Computed values

## orthorhombic NbPdP [Pnma, orthorhombic]
r2SCAN meta-GGA results
Nb 4d projected DOS at the Fermi level (states/eV per Nb atom): 0.45
Pd 4d projected DOS at the Fermi level (states/eV per Pd atom): 0.13
P 3p projected DOS at the Fermi level (states/eV per P atom): 0.097

## rhombohedral Tc2O3F3 [R-3, rhombohedral]
r2SCAN meta-GGA results
Tc 4d projected DOS at the Fermi level (states/eV per Tc atom): 0.87
O 2p projected DOS at the Fermi level (states/eV per O atom): 0.28
F 2p projected DOS at the Fermi level (states/eV per F atom): 0.058

## monoclinic Sc6AgZn3 [P2_1/m, monoclinic]
r2SCAN meta-GGA results
Sc 3d projected DOS at the Fermi level (states/eV per Sc atom): 1.05
Ag 4d projected DOS at the Fermi level (states/eV per Ag atom): 0.071
Zn 3d projected DOS at the Fermi level (states/eV per Zn atom): 0.020

## Ti4Cu2N [Fd-3m]
r2SCAN meta-GGA results
Ti 3d projected DOS at the Fermi level (states/eV per Ti atom): 0.80
Cu 3d projected DOS at the Fermi level (states/eV per Cu atom): 0.11
N 2p projected DOS at the Fermi level (states/eV per N atom): 0.037

## orthorhombic ScHf2Ag [Pmma, orthorhombic]
r2SCAN meta-GGA results
Sc 3d projected DOS at the Fermi level (states/eV per Sc atom): 0.98
Hf 5d projected DOS at the Fermi level (states/eV per Hf atom): 0.61
Ag 4d projected DOS at the Fermi level (states/eV per Ag atom): 0.072

## orthorhombic DyGa [Cmcm, orthorhombic]
r2SCAN meta-GGA results
Dy 5d projected DOS at the Fermi level (states/eV per Dy atom): 0.79
Ga 4s projected DOS at the Fermi level (states/eV per Ga atom): 0.007
Ga 4p projected DOS at the Fermi level (states/eV per Ga atom): 0.27

## tetragonal HfZr2InC [P4/mmm, tetragonal]
r2SCAN meta-GGA results
Hf 5d projected DOS at the Fermi level (states/eV per Hf atom): 0.65
Zr 4d projected DOS at the Fermi level (states/eV per Zr atom): 0.75
In 5s projected DOS at the Fermi level (states/eV per In atom): 0.001
In 5p projected DOS at the Fermi level (states/eV per In atom): 0.032
C 2p projected DOS at the Fermi level (states/eV per C atom): 0.044

## orthorhombic Mg2CrB6 [Pbam, orthorhombic]
r2SCAN meta-GGA results
Cr 3d projected DOS at the Fermi level (states/eV per Cr atom): 0.22
B 2p projected DOS at the Fermi level (states/eV per B atom): 0.082

## tetragonal Cr4Mn3 [I4/mmm, tetragonal]
r2SCAN meta-GGA results
Cr 3d projected DOS at the Fermi level (states/eV per Cr atom): 0.30
Mn 3d projected DOS at the Fermi level (states/eV per Mn atom): 0.31

## orthorhombic FeCo6Ni5 [Immm, orthorhombic]
r2SCAN meta-GGA results
Fe 3d projected DOS at the Fermi level (states/eV per Fe atom): 0.54
Co 3d projected DOS at the Fermi level (states/eV per Co atom): 0.91
Ni 3d projected DOS at the Fermi level (states/eV per Ni atom): 0.61

## hexagonal Nb [P6_3/mmc, hexagonal]
r2SCAN meta-GGA results
Nb 4d projected DOS at the Fermi level (states/eV per Nb atom): 0.55

## monoclinic NaAg2OsCl8 [P2/m, monoclinic]
r2SCAN+rVV10 results
Ag 4d projected DOS at the Fermi level (states/eV per Ag atom): 0.35
Os 5d projected DOS at the Fermi level (states/eV per Os atom): 0.36
Cl 3p projected DOS at the Fermi level (states/eV per Cl atom): 0.16

## orthorhombic BaRh2Zn [Pmmn, orthorhombic]
r2SCAN meta-GGA results
Ba 5d projected DOS at the Fermi level (states/eV per Ba atom): 0.17
Rh 4d projected DOS at the Fermi level (states/eV per Rh atom): 1.36
Zn 3d projected DOS at the Fermi level (states/eV per Zn atom): 0.019

## hexagonal EuCdPb [P6_3mc, hexagonal]
r2SCAN meta-GGA results
Eu 5d projected DOS at the Fermi level (states/eV per Eu atom): 0.15
Eu 4f projected DOS at the Fermi level (states/eV per Eu atom): 0.10
Cd 4d projected DOS at the Fermi level (states/eV per Cd atom): 0.004
Pb 6s projected DOS at the Fermi level (states/eV per Pb atom): 0.006
Pb 6p projected DOS at the Fermi level (states/eV per Pb atom): 0.097

## tetragonal NaTeI4 [I-4m2, tetragonal]
r2SCAN+rVV10 results
Te 5s projected DOS at the Fermi level (states/eV per Te atom): 0.019
Te 5p projected DOS at the Fermi level (states/eV per Te atom): 0.42
I 5p projected DOS at the Fermi level (states/eV per I atom): 0.12

## monoclinic NiPd3Si4 [P2_1/m, monoclinic]
r2SCAN meta-GGA results
Ni 3d projected DOS at the Fermi level (states/eV per Ni atom): 0.35
Pd 4d projected DOS at the Fermi level (states/eV per Pd atom): 0.15
Si 3p projected DOS at the Fermi level (states/eV per Si atom): 0.23